Pmmn CuTe(001) on I-42d CuInTe2(001)
functional: r2SCAN+rVV10 with HSE06 band edges
remark: this method failed a lab check: a barrier's change between two metals on one substrate
electron barrier: 0.0490 eV
hole barrier: 0.782 eV